Computed values

Task: estimate the r²SCAN result for the (130) surface of CaReO4 (space group Cmcm).
Answer: specific surface energy 0.9 J/m2

Q: What does r2SCAN+rVV10 give for the (0 2 1) facet of HfLi2Rb2Te4 (space group C222)?
A: The specific surface energy is 0.3 J/m2.